Calculated properties

| crystal | space group | case | theory | surface energy γ [J/m^2] |
|---|---|---|---|---|
| cubic LuHO (331) surface | F-43m | - | r2SCAN | 1.14 |
| tetragonal Y2ThGeON4 (101) surface | I4/mcm | - | r2SCAN | 1.50 |
| tetragonal BaZr2Ru3PtAl2 (001) surface | P4/nmm | - | r2SCAN | 0.19 |
| monoclinic MgBe2Zn2Po5 (12-3) surface | C2 | - | r2SCAN | 0.27 |
| orthorhombic Sc2Pt (201) surface | Pnma | - | r2SCAN | 1.41 |
| orthorhombic Ti5NbN4 (011) surface | Pmmm | - | r2SCAN | 2.22 |
| hexagonal Sc2Re3Os (20-23) surface | P63/mmc | - | r2SCAN | 2.81 |
| rhombohedral CsY3Te4 (01-18) surface | R-3m | - | PBEsol | 0.37 |
| SrLaNiTaO6 | Pc | (112) surface | r²SCAN+U | 1.35 |
| monoclinic Ta2FeOsAl2 (31-2) surface | C2/m | - | r2SCAN | 2.63 |
| trigonal YAlSi2 (01-11) surface | P-3m1 | - | r2SCAN | 0.86 |
| rhombohedral Hf2TaW3 (11-23) surface | R-3m | - | r2SCAN | 2.98 |